Calculated properties

reaction Ru(cymene)(tmm)* → Ru(cyclo[C(C(CH3)2)CHCHC(CH3)CHCH])(tmm)* + H* on Ru(0001) precovered with 10.1 H per nm², 1.59 nm² cell, cymene: p-cymene, tmm: trimethylenemethane by harmonic transition-state theory on rev-vdW-DF2 (remark: this method missed its lab check on clean surfaces' barriers; the search may have missed a lower arrangement of the layer; may be too fast, as any rise to the separated fragments isn't counted) -> log10 of the forward rate coefficient in s⁻¹ at 200 °C 11.8, log10 of the forward rate coefficient in s⁻¹ at 300 °C 12.0, log10 of the forward rate coefficient in s⁻¹ at 400 °C 12.1
CH2C* → CH2* + C* on Al/Ru-terminated RuAl(110) by harmonic transition-state theory on optB88-vdW//rev-vdW-DF2 (remark: the same calculation in rev-vdW-DF2 missed its lab check on barriers) -> log10 of the forward rate coefficient in s⁻¹ at 200 °C -4.1, log10 of the forward rate coefficient in s⁻¹ at 300 °C -1.2, log10 of the forward rate coefficient in s⁻¹ at 400 °C 0.9, log10(k_rev/s⁻¹) at 300 °C, per site at unit coverages -0.1
MoI4* + Al* → MoI3* + AlI* on Mo(110) (14.3 Al/nm² precoverage), slab area 1.12 × 10⁻¹⁴ cm² per cell by harmonic transition-state theory on r2SCAN+rVV10//rev-vdW-DF2 (remark: the same calculation in rev-vdW-DF2 missed its lab check on clean surfaces' barriers; may be too fast, as any rise to the separated fragments isn't counted) -> log10 of the forward rate constant in site⁻¹ s⁻¹ at 200 °C and unit coverages 4.6, log10 of the forward rate constant in site⁻¹ s⁻¹ at 300 °C and unit coverages 6.0, log10 of the forward rate constant in site⁻¹ s⁻¹ at 400 °C and unit coverages 7.0
the reaction SiH3CH3* → CH3* + SiH3* on Si-terminated IrSi(011) (axes b < a < c) precovered with 8.9 CH3 per nm², 1.57 nm² cell by harmonic transition-state theory on RPBE//rev-vdW-DF2 (remark: the layer rearranges into a lower form than its reference; the layer has a lower arrangement that the search missed; the barrier may be too high, as the path starts above the reactants' lowest state; counts from the reactant's rearranged layer; the top may be too high, as its layer is in a higher form than the reactant's; the barrier may be too low, as DFT didn't follow the whole path; the reactant is unbound in this method, so this means little) -> log10 of the forward rate coefficient in s⁻¹ at 200 °C -24.7, log10 of the forward rate coefficient in s⁻¹ at 300 °C -18.2, log10 of the forward rate coefficient in s⁻¹ at 400 °C -13.6
loss of one F atom from adsorbed SiCl3F to the Si/Ti-terminated Ti5Si3(0001) surface, leaving SiCl3* and F* by harmonic transition-state theory on rev-vdW-DF2 (remark: this method missed its lab check on barriers; the program warned about an electronic state; the barrier may be too low, as DFT didn't follow the whole path) -> log10 of the forward rate coefficient in s⁻¹ at 200 °C 8.6, log10 of the forward rate coefficient in s⁻¹ at 300 °C 9.3, log10 of the forward rate coefficient in s⁻¹ at 400 °C 9.8, log10(k_rev/s⁻¹) at 300 °C, per site at unit coverages -5.2, log10 of the reactive uptake coefficient per gas-surface collision at T = 300 °C 0.0
Rh(CH2CHCH2)(CO)2* → Rh(CO)2* + CH2CHCH2* on CO-precovered Rh(211) (7.5 CO/nm²), slab area 1.07 × 10⁻¹⁴ cm² per cell by harmonic transition-state theory on optB88-vdW//rev-vdW-DF2 (remark: the same calculation in rev-vdW-DF2 missed its lab check on clean surfaces' barriers; the layer rearranges into a higher form than its reference, and a lower one may exist; may be too fast, as any rise to the separated fragments isn't counted) -> log10 of the forward rate coefficient in s⁻¹ at 200 °C 5.1, log10 of the forward rate coefficient in s⁻¹ at 300 °C 6.5, log10 of the forward rate coefficient in s⁻¹ at 400 °C 7.5, log10 of the probability of reaction per impinging gas molecule at 300 °C, provided the layer does not block it 0.0
cleavage of SiH2I2* into SiH2I* and I* on CoSi(100) with Co/Si termination and 1.9 preadsorbed Cp per nm², slab area 1.56 × 10⁻¹⁴ cm² per cell by harmonic transition-state theory on rev-vdW-DF2 (remark: this method missed its lab check on clean surfaces' barriers; it may split as it lands; the barrier may be too high, as the path starts above the reactants' lowest state) -> log10 of the forward rate coefficient in s⁻¹ at 200 °C 5.6, log10 of the forward rate coefficient in s⁻¹ at 300 °C 6.8, log10 of the forward rate coefficient in s⁻¹ at 400 °C 7.6
reaction AlH(CH3)2* → AlH(CH3)* + CH3* on Al/Ni-terminated NiAl(110) precovered with 2.4 dmap per nm², 1.64 nm² cell, dmap: 1-dimethylamino-2-propoxide by harmonic transition-state theory on RPBE//rev-vdW-DF2 (remark: the layer rearranges into a higher form than its reference, and a lower one may exist; an adsorbed state may be short-lived; the layer has a lower arrangement that the search missed) -> log10 of the forward rate coefficient in s⁻¹ at 200 °C 10.7, log10 of the forward rate coefficient in s⁻¹ at 300 °C 11.1, log10 of the forward rate coefficient in s⁻¹ at 400 °C 11.3
the reaction AlI3* → AlI2* + I* on Al/Sc-terminated Al3Sc(111) precovered with 2.5 Me-amd per nm², 2.03 nm² cell, Me-amd: N,N'-dimethylacetamidinate by harmonic transition-state theory on RPBE//rev-vdW-DF2 (remark: an adsorbed state may be short-lived; it may split as it lands; may be too fast, as any rise to the separated fragments isn't counted) -> log10 of the forward rate coefficient in s⁻¹ at 200 °C 10.6, log10 of the forward rate coefficient in s⁻¹ at 300 °C 11.0, log10 of the forward rate coefficient in s⁻¹ at 400 °C 11.2
surface reaction CH2CHC_ads → CHCHC_ads + H_ads on single-crystal Ir(100) by harmonic transition-state theory on rev-vdW-DF2 (remark: this method missed its lab check on barriers) -> log10 of the forward rate coefficient in s⁻¹ at 200 °C 8.3, log10 of the forward rate coefficient in s⁻¹ at 300 °C 9.1, log10 of the forward rate coefficient in s⁻¹ at 400 °C 9.6, log10(k_rev/s⁻¹) at 300 °C, per site at unit coverages 6.5
reaction Ni(Me-amd)2* → Ni(CH3NC(CH3)NCH2)(Me-amd)* + H* on Ni/Si-terminated NiSi(111) precovered with 1.3 Me-amd per nm², 1.54 nm² cell, Me-amd: N,N'-dimethylacetamidinate by harmonic transition-state theory on rev-vdW-DF2 (remark: this method missed its lab check on clean surfaces' barriers; may be too fast, as any rise to the separated fragments isn't counted) -> log10 of the forward rate coefficient in s⁻¹ at 200 °C 4.4, log10 of the forward rate coefficient in s⁻¹ at 300 °C 5.9, log10 of the forward rate coefficient in s⁻¹ at 400 °C 6.9, log10 of the probability of reaction per impinging gas molecule at 300 °C, provided the layer does not block it 0.0
reaction Al(CH3CH(CH2)CH3)3* → Al(CH3CH(CH2)CH3)2* + CH3CH(CH2)CH3* on Al-terminated θ-CuAl2(001) precovered with 7.1 Cl per nm², slab area 1.83 × 10⁻¹⁴ cm² per cell by harmonic transition-state theory on r2SCAN+rVV10//rev-vdW-DF2 (remark: the same calculation in rev-vdW-DF2 missed its lab check on clean surfaces' barriers; the surface itself rearranges; it may split as it lands; the layer rearranges into a higher form than its reference, and a lower one may exist; may be too fast, as any rise to the separated fragments isn't counted) -> log10 of the forward rate coefficient in s⁻¹ at 200 °C -1.6, log10 of the forward rate coefficient in s⁻¹ at 300 °C 0.6, log10 of the forward rate coefficient in s⁻¹ at 400 °C 2.2
surface reaction ZnF2_ads → ZnF_ads + F_ads on single-crystal Pt(111) by harmonic transition-state theory on RPBE//rev-vdW-DF2 -> log10 of the forward rate coefficient in s⁻¹ at 200 °C 9.6, log10 of the forward rate coefficient in s⁻¹ at 300 °C 10.1, log10 of the forward rate coefficient in s⁻¹ at 400 °C 10.4, log10(k_rev/s⁻¹) at 300 °C, per site at unit coverages 11.1, log10 of the reactive uptake coefficient per gas-surface collision at T = 300 °C -1.3
Al(CH3CH(CH2)CH3)Cl2* → AlCl2* + CH3CH(CH2)CH3* on the Al-terminated Ni2Al3(10-11) surface by harmonic transition-state theory on r2SCAN+rVV10//rev-vdW-DF2 (remark: the same calculation in rev-vdW-DF2 missed its lab check on barriers) -> log10 of the forward rate coefficient in s⁻¹ at 200 °C 2.3, log10 of the forward rate coefficient in s⁻¹ at 300 °C 4.1, log10 of the forward rate coefficient in s⁻¹ at 400 °C 5.4, log10(k_rev/s⁻¹) at 300 °C, per site at unit coverages 6.4, log10 of the reactive uptake coefficient per gas-surface collision at T = 300 °C 0.0
surface reaction CHCCH2O_ads → CHCCHO_ads + H_ads on single-crystal Co(0001) by harmonic transition-state theory on RPBE//rev-vdW-DF2 -> log10 of the forward rate coefficient in s⁻¹ at 200 °C 7.9, log10 of the forward rate coefficient in s⁻¹ at 300 °C 8.8, log10 of the forward rate coefficient in s⁻¹ at 400 °C 9.5, log10(k_rev/s⁻¹) at 300 °C, per site at unit coverages 7.2
dissociation of adsorbed SiHCl3 into adsorbed SiCl3 and adsorbed H on Ni-terminated δ-Ni2Si(100), axes ordered b < a < c, at a CO precoverage of 5.7 nm⁻², slab area 1.05 × 10⁻¹⁴ cm² per cell by harmonic transition-state theory on rev-vdW-DF2 (remark: this method missed its lab check on clean surfaces' barriers; the layer rearranges into a higher form than its reference, and a lower one may exist; it may split as it lands; may be too fast, as any rise to the separated fragments isn't counted) -> log10 of the forward rate coefficient in s⁻¹ at 200 °C 12.1, log10 of the forward rate coefficient in s⁻¹ at 300 °C 12.4, log10 of the forward rate coefficient in s⁻¹ at 400 °C 12.5